Computed values

With r2SCAN, we obtain for ordered La₂Ni₂GeAs₀.₅P₀.₅ (space group Imm2) (+1.6% uniaxial strain along [010]) a longest P bond length in the first coordination shell of 2.319 Å and a mean lateral strain ε_lat of -0.410 %.

With r2SCAN+D3(BJ), we obtain for Sb2PTe3 (space group Cm) (-0.5% uniaxial strain along [001]) a longest P bond length in the first coordination shell of 3.120 Å and a mean lateral strain ε_lat of 0.177 %.

Calculations on AlIn2GaP3Sb (space group Pm) (+1.6% biaxial strain in the (001) plane) with HSE06 yield a longest P bond length in the first coordination shell of 2.674 Å and an ε_zz (z normal to the (001) plane) of -0.819 %.

With HSE06, we obtain for YP₅ (space group P2₁/m) (+2% uniaxial strain along [100]) a longest P bond length in the first coordination shell of 2.199 Å and a mean lateral strain ε_lat of -0.325 %.

Calculations on Ga3AlP2SbAs (space group P1) (at 1 GPa) with HSE06 yield a longest P bond length in the first coordination shell of 2.423 Å and a ΔV/V of -1.292 %.

Calculations on ZnSnAsP (space group I2₁2₁2₁) (+1.2% uniaxial strain along [100]) with HSE06 yield a longest P bond length in the first coordination shell of 2.536 Å and a mean lateral strain ε_lat of -0.369 %.

Calculations on Ga₂Al₆P₆BiSb (space group Cm) (at 1 GPa) with r2SCAN yield a longest P bond length in the first coordination shell of 2.411 Å and a ΔV/V of -1.283 %.

With r2SCAN, we obtain for TaTi3P4 (space group C2) (at 4 GPa) a longest P bond length in the first coordination shell of 2.536 Å and a ΔV/V of -2.372 %.